formula  symmetry  method  remark  result
SrMnFeP2  I-4m2  r²SCAN  -  average Bader volume of Sr 18.9 Å^3; average Bader volume of Mn 11.8 Å^3; average Bader volume of Fe 12.6 Å^3; average Bader volume of P 24.7 Å^3
Fe₅MnHf₂B₂  P4/mbm, No. 127  r²SCAN  -  calculated band gap E_g 0.00 eV
Sr₂RbIO₆  R3̄, No. 148  r²SCAN  -  oxygen electric field gradient (V_zz) 13.8 ×10²¹ V/m²; oxygen electric field gradient (EFG) asymmetry parameter 0.14; O quadrupolar coupling constant C_Q (absolute value) 8.56 MHz; frequency of the uppermost O NQR line 2.56 MHz
AuZr₄C₃  P6₃/mmc, No. 194  r²SCAN  -  heat of formation -0.91 eV/atom
FeSb₂O₄  P4₂/m, No. 84  r²SCAN+U  -  m*_DOS (electrons) 2.9 m₀; 300 K effective density of conduction-band states N_C 1.3e+20 per cm³; gap to the next-higher conduction band in the same spin channel 0.25 eV; density of states effective mass of holes 18 m₀; effective valence band density of states (300 K) 1.9e+21 per cm³; splitting between the top valence band and the next same-spin band 0.00 eV
C₁₆H₁₆Ag₂F₆N₂O₆S₄  P1̄, No. 2  r²SCAN+rVV10 shifted to the HSE06 gap  -  static refractive index n(0) 1.73; ε_∞ 2.99; refractive index at a wavelength of 589 nm 1.76; long-wavelength Δn 0.218; birefringence at 589 nm 0.248; Abbe number (ν_d) 29
AlGa₂In₂  P4/mbm, No. 127  r²SCAN  -  real dielectric function ε_1(633 nm) -43; imaginary relative permittivity (2nk) at 633 nm 23
Zr₄GeC₂S  P6̄m2, No. 187  r²SCAN  metallic, and in good metals electrons carry most of the heat  electronic thermal conductivity at room temperature from the Wiedemann–Franz law (PBEsol) 16 W/(m·K); ratio of bulk modulus to shear modulus 1.53; compressional wave velocity 6.85 km s⁻¹; v_t 4.05 km s⁻¹; average speed of sound 4.48 km s⁻¹; Debye temperature T_D 529 K; minimum lattice thermal conductivity 1.3 W/(m·K)